Simulation summary

r2SCAN molecular dynamics run on SiO2 (silicon dioxide), lattice O atom given an initial recoil energy, α-quartz lattice, CN = 2 (Si), N_atoms = 180, T = 0 K, angle of recoil to [11-20] ≈ 3°, to an outward bond vector = 22°, impact parameter b = 0.3 Å for O at 4.9 Å along the recoil direction (remark: this method missed its lab check in oxides; from the kinematics of one head-on collision with a free atom) finished: threshold H ion energy for any lasting displacement damage = 168 eV, threshold He ion energy for any lasting displacement damage = 58.4 eV, threshold B ion energy for any lasting displacement damage = 38.9 eV, threshold F ion energy for any lasting displacement damage = 37.7 eV, threshold Ar ion energy for any lasting displacement damage = 45.8 eV, threshold As ion energy for any lasting displacement damage = 64.5 eV
r2SCAN molecular dynamics run on Si (silicon) [Fd-3m, No. 227], lattice Si atom given an initial recoil energy, PKA coordinated by 4 Si, 144-atom supercell, 0 K, recoil direction [-1 0.03 0.54], 40° from the direction to a bonded neighbor, impact parameter 1.1 Å with the Si atom 3.7 Å ahead (remark: not checked against measurements; the damage lies in a narrow window, as a stronger kick left none; may be too low, as the damage wasn't relaxed; from the kinematics of one head-on collision with a free atom) finished: threshold H ion energy for any lasting displacement damage = 177 eV, threshold He ion energy for any lasting displacement damage = 54.3 eV, threshold B ion energy for any lasting displacement damage = 29.5 eV, threshold F ion energy for any lasting displacement damage = 24.6 eV, threshold Ar ion energy for any lasting displacement damage = 24.4 eV, threshold As ion energy for any lasting displacement damage = 29.9 eV
r2SCAN molecular dynamics run on SiC (silicon carbide) [P6_3mc, No. 186], lattice Si atom given an initial recoil energy, 4H structure, one of the nonequivalent lattice sites, 4-fold coordinated by C, 192-atom simulation cell, T = 0 K, initial velocity ~3° from directly away from a bonded atom, at 69° to a nearest-neighbor direction and 69° to the c-axis, aimed 1.6 Å wide of the C atom 3.2 Å ahead (remark: not checked against measurements; from the kinematics of one head-on collision with a free atom) finished: threshold H ion energy for any lasting displacement damage = 177 eV, threshold He ion energy for any lasting displacement damage = 54.3 eV, threshold B ion energy for any lasting displacement damage = 29.5 eV, threshold F ion energy for any lasting displacement damage = 24.6 eV, threshold Ar ion energy for any lasting displacement damage = 24.4 eV, threshold As ion energy for any lasting displacement damage = 29.9 eV
r2SCAN molecular dynamics run on AlN (aluminum nitride) [P6_3mc, No. 186], lattice N atom given an initial recoil energy, wurtzite, coordinated by 4 Al, 192-atom supercell at 0 K, recoil away from a neighbor about 3° off their bond axis, 68° from the direction to a bonded neighbor, 106° from the c axis, impact parameter 1.4 Å with the N atom 4.1 Å ahead (remark: not checked against measurements; from the kinematics of one head-on collision with a free atom) finished: threshold H ion energy for any lasting displacement damage = 86.2 eV, threshold He ion energy for any lasting displacement damage = 31.2 eV, threshold B ion energy for any lasting displacement damage = 22.0 eV, threshold F ion energy for any lasting displacement damage = 22.1 eV, threshold Ar ion energy for any lasting displacement damage = 28.1 eV, threshold As ion energy for any lasting displacement damage = 40.7 eV
r2SCAN molecular dynamics run on Ge (germanium) [Fd-3m, No. 227], lattice Ge atom given an initial recoil energy, PKA bonded to 4 Ge, 144-atom supercell, T = 0 K, recoil about 3° off [-1-1-1] and 69° from the direction to a bonded neighbor, impact parameter 2.1 Å with the Ge atom 4.2 Å ahead (remark: not checked against measurements; from the kinematics of one head-on collision with a free atom) finished: threshold H ion energy for any lasting displacement damage = 176 eV, threshold He ion energy for any lasting displacement damage = 48.1 eV, threshold B ion energy for any lasting displacement damage = 21.1 eV, threshold F ion energy for any lasting displacement damage = 14.5 eV, threshold Ar ion energy for any lasting displacement damage = 10.4 eV, threshold As ion energy for any lasting displacement damage = 9.52 eV
r2SCAN molecular dynamics run on HfO2 (hafnia), lattice O atom given an initial recoil energy, monoclinic baddeleyite structure, axes a < b < c, β = 99°, bonded to 4 Hf, 192-atom cell at 0 K, kicked along [-1 0.34 0.28], 20° from pointing at a bonded neighbour, on a line that passes 0.7 Å from the Hf atom 2.0 Å ahead (remark: this method missed its lab check in oxides; the pseudopotentials are a few % off in the closest collision; from the kinematics of one head-on collision with a free atom) finished: threshold H ion energy for any lasting displacement damage = 127 eV, threshold He ion energy for any lasting displacement damage = 44.4 eV, threshold B ion energy for any lasting displacement damage = 29.5 eV, threshold F ion energy for any lasting displacement damage = 28.6 eV, threshold Ar ion energy for any lasting displacement damage = 34.8 eV, threshold As ion energy for any lasting displacement damage = 49.0 eV
r2SCAN molecular dynamics run on C [Fd-3m], recoiling C atom, bonded to 4 C, 184-atom cell at 0 K, kicked along [-1 0.19 0], 47° from pointing at a bonded neighbour, on a line that passes 0.7 Å from the C atom 3.5 Å ahead (remark: not checked against measurements; from the kinematics of one head-on collision with a free atom) finished: threshold H ion energy for any lasting displacement damage = 120 eV, threshold He ion energy for any lasting displacement damage = 45.6 eV, threshold B ion energy for any lasting displacement damage = 34.3 eV, threshold F ion energy for any lasting displacement damage = 36.0 eV, threshold Ar ion energy for any lasting displacement damage = 48.1 eV, threshold As ion energy for any lasting displacement damage = 71.8 eV
r2SCAN molecular dynamics run on GaAs (gallium(III) arsenide) [F-43m, No. 216], lattice As atom given an initial recoil energy, PKA coordinated by 4 Ga, 144-atom supercell, 0 K, recoil direction [1 0.08 0.09], 55° from the direction to a bonded neighbor, impact parameter 1.5 Å with the Ga atom 4.5 Å ahead (remark: not checked against measurements; from the kinematics of one head-on collision with a free atom) finished: threshold H ion energy for any lasting displacement damage = 261 eV, threshold He ion energy for any lasting displacement damage = 71.1 eV, threshold B ion energy for any lasting displacement damage = 31.1 eV, threshold F ion energy for any lasting displacement damage = 21.2 eV, threshold Ar ion energy for any lasting displacement damage = 15.1 eV, threshold As ion energy for any lasting displacement damage = 13.7 eV
r2SCAN molecular dynamics run on MgO [Fm-3m], recoiling O atom, bonded to 6 Mg, 184-atom cell at 0 K, kicked along [-0.24 -0.73 1], 37° from pointing at a bonded neighbour, on a line that passes 0.7 Å from the O atom 2.9 Å ahead (remark: this method missed its lab check in oxides; from the kinematics of one head-on collision with a free atom) finished: threshold H ion energy for any lasting displacement damage = 106 eV, threshold He ion energy for any lasting displacement damage = 37.0 eV, threshold B ion energy for any lasting displacement damage = 24.6 eV, threshold F ion energy for any lasting displacement damage = 23.9 eV, threshold Ar ion energy for any lasting displacement damage = 29.0 eV, threshold As ion energy for any lasting displacement damage = 40.9 eV
r2SCAN molecular dynamics run on Al2O3, recoiling O atom, corundum structure, bonded to 4 Al, 190-atom cell at 0 K, kicked along [-0.2 -0.8 1 -0.17], 61° from pointing at a bonded neighbour, on a line that passes 0.9 Å from the Al atom 3.1 Å ahead (remark: this method missed its lab check in oxides; from the kinematics of one head-on collision with a free atom) finished: threshold H ion energy for any lasting displacement damage = 106 eV, threshold He ion energy for any lasting displacement damage = 37.0 eV, threshold B ion energy for any lasting displacement damage = 24.6 eV, threshold F ion energy for any lasting displacement damage = 23.9 eV, threshold Ar ion energy for any lasting displacement damage = 29.0 eV, threshold As ion energy for any lasting displacement damage = 40.9 eV